{"formula": "ZnO(0001) covered by RhTe", "xc": "r2SCAN", "specific interface energy γ_i [J/m²]": 0.96}
{"formula": "Er3Si5 on Si(110), with segregated Se", "xc": "r2SCAN", "specific interface energy γ_i [J/m²]": 0.04}
{"formula": "interface between gold and iridium", "xc": "r2SCAN", "excess energy per unit interface area [J/m²]": 1.034, "interfacial work of separation [J/m²]": 2.357}
{"formula": "InP(110) covered by Mo2B", "xc": "r2SCAN", "specific interface energy γ_i [J/m²]": 1.48}